Crystal & Space group & Theory & Computed smallest direct band-gap energy E_g,dir [eV] & Computed band-gap energy (incl. SOC) [eV] & Computed smallest direct gap including spin–orbit coupling (SOC) [eV] \\
\hline
GeTeBr & No. 12 & HSE06 & 1.70 & 1.27 & 1.57 \\